Computed values

With r²SCAN, we obtain for a (010) slab of CdZnSSe (space group Pm, monoclinic) (10.1 Å film) an electron affinity χ of 3.86 eV.
Calculations on CuAgTlAlS4 (space group I-4, tetragonal) with M08-SO yield a calculated band-gap energy of 3.35 eV.
Calculations on a neutral antimony vacancy (V_Sb) in FePd5Sb (space group P4/mmm, tetragonal) (28-atom cell, from the pure elements) with MACE-MPA-0 (machine-learned potential) yield an energy of formation of 2.81 eV.
Calculations on the (001) surface of Pt6Ni5Zn (space group Immm) (17.2 Å film) with PBEsol yield an average nearest-neighbor distance of 2.581 Å, an extent of the slab's atomic coordinates along the surface normal of 15.20 Å and a separation of the closest pair of atoms of 2.529 Å.
With PBEsol, we obtain for a neutral germanium vacancy (V_Ge) (site 2 of 5) in Ba7Al4Ge9 (space group Fmm2, orthorhombic) (40-atom cell) an electronic density of states near the Fermi level (within about 0.4 eV) of 0.387 states/eV per atom.
Calculations on a (10-10) slab of Sc2Ir3Ga (space group P-3m1, trigonal) (11.5 Å film) with HSE06 (remark: doubtful: it includes the strain energy of another functional's geometry) yield a specific surface energy of 2.43 J/m^2.
Calculations on a neutral silicon vacancy (V_Si) in Ge3Si2C (space group I-4m2, tetragonal) (54-atom cell, from the pure elements) with PBEsol yield an energy of formation of 0.92 eV.
Calculations on Ba2CdH6 (space group I4/mmm, tetragonal) with PBEsol yield a calculated maximum bandgap in the neighbourhood of the Fermi energy of 1.079 eV and a calculated HOMO-LUMO energy gap ΔEHL of 1.079 eV.
With LDA, we obtain for Ga4AlAs4Sb (space group R3m, rhombohedral) a calculated band-gap energy of 0.00 eV.
Calculations on boron incorporated on the carbon sublattice (B_C) in CdCN2 (space group R-3m, rhombohedral) (1 in 16) with HSE06 (remark: doubtful: it includes the strain energy of another functional's geometry) yield a substitution energy E_sub of 0.97 eV.
Calculations on manganese incorporated on the tantalum sublattice (Mn_Ta) in TaP (space group I41md, tetragonal) (25% Mn) with PBEsol+DMFT yield a largest lasting magnetic moment of any d shell in the paramagnetic regime of 1.981 μ_B and a largest equal-time local magnetic moment of any d shell of 2.796 μ_B.
With BEEF-vdW, we obtain for a (010) slab of Y2ScZr3N6 (space group C2/m, monoclinic) (14.7 Å film) a work function Φ of 3.01 eV.